According to DFT-r2SCAN, ordered Na2Se0.75S0.25 (space group R-3m) has a ρ of 2.48 g/cm³, a signed distance to the hull of all other phases (positive above) of 3 meV per atom and a crystal binding energy relative to isolated atoms of 2.86 eV per atom.